DFT results

hybrid DFT (HSE06) gives TiCrSn2O8 (space group Immm) (remark: doubtful: the cell and its end members may not have kept one structure) a mixing enthalpy with respect to Cmmm CrSnO4 and Cmmm TiSnO4 of 7.993 meV per atom.